ruthenium thermal ALD on the Ru(10-15) surface by alternating Ru(DMBD)(CO)3 and O3 pulses, doses: 10 Pa for 2 s then 100 Pa for 10 s, with 5 s purges, dmbd: 2,3-dimethylbutadiene by a mean-field microkinetic model on RPBE//rev-vdW-DF2 (worse than guessing on published processes) (remark: this model missed its lab check; every site acts as a step edge in the model; the precursor already loosens a ligand as it lands; the model has no sink for the precursor's carbon, so any that stays limits growth; no sign that the precursor is stable; saturation is unsure, as dense layers rebuild the surface; near this end, growth that counts as self-limited may still rise with the dose; near this end, etching may be this functional's error) => highest temperature of the ALD window (scanned from 50 to 400 °C) 275 °C